Calculated properties

At the G0W0 from r2SCAN level, KTaMoO6 (space group Cmm2) (gap: G0W0, wavelength: 285, thickness: 500) shows a one-shot GW gap Eg to which the spectrum is adjusted of 3.07 eV and a calculated Eg^G₀W₀ of 3.07 eV.
At the r2SCAN level, orthorhombic YSn2 (space group Cmcm) shows a solar absorption efficiency of a flat surface of 38 %, a plasmonic quality factor −ε1/ε2 at 250 nm of 0.67, a reflectance at 250 nm of 57 % and a luminous transmittance in daylight (10 nm film) of 26 %.
At the a learned potential, in random cells that it relaxed and DFT didn't level, YScS2 (space group R-3m) (pair: Sc Y) shows a chemical ordering energy from an ML potential on its own optimized structures, without DFT reoptimization of 9 meV per atom.
At the r2SCAN+rVV10 level, Cs2ZnTe2 (space group Ibam) shows a formation energy from the elements of -1.08 eV atom⁻¹.